Calculations on the [Hg(C3H2O4)2(H2O)]²⁻ dianion in the aqueous phase (distorted seesaw, singlet, ligand bound by 3 carboxyl O; ligand, in any protonation state: malonate) with B3LYP-D4/C-PCM with no outer waters yield a d_min(Hg–O_carboxyl) of 2.110 Å, a d_max(Hg–O_carboxyl) of 2.409 Å and a Hg–OH₂ distance of 2.620 Å. Calculations on aqueous [Hg(C2O4)(OH)(H2O)]⁻ (distorted seesaw, singlet, ligand bound by 2 carboxyl O; ligand, in any protonation state: oxalate) with B3LYP-D4/C-PCM with no outer waters yield a d_min(Hg–O_carboxyl) of 2.106 Å, a d_max(Hg–O_carboxyl) of 2.491 Å, a d(Hg–OH) of 2.026 Å and a Hg–OH₂ distance of 2.737 Å.